bare W(110) vs. amorphous Si$_{3}$N$_{4}$ (4.3 nm⁻² NH$_{2}$, 4.3 nm⁻² NH), initial uptake of WCl5 after the inhibitor acetylacetone (enol) (100 Pa; a full layer wherever it stays), 10 Pa precursor partial pressure | transition-state theory on rev-vdW-DF2//r²SCAN+rVV10 (no better than guessing on published processes) (remark: this method missed its lab check on sticking probabilities; first steps on ideal surfaces, not a film's selectivity; one patch of a glass that a learned potential made; the limits are for a further step that takes 1 s or no time; the slab has a lower form; this approach missed its lab check on selectivity; uptake on W(110) is rough) | lower limit of log10 of the uptake rate on W(110) over that on Si3N4 (250 °C): -12.5 | lower limit of log10 of the uptake rate on W(110) over that on Si3N4 (400 °C): -13.6 | lower limit of log10 of the uptake rate on W(110) over that on Si3N4 (550 °C): -14.3 | upper limit of log10 of the uptake rate on W(110) over that on Si3N4 (250 °C): -9.9 | upper limit of log10 of the uptake rate on W(110) over that on Si3N4 (400 °C): -8.6 | upper limit of log10 of the uptake rate on W(110) over that on Si3N4 (550 °C): -7.7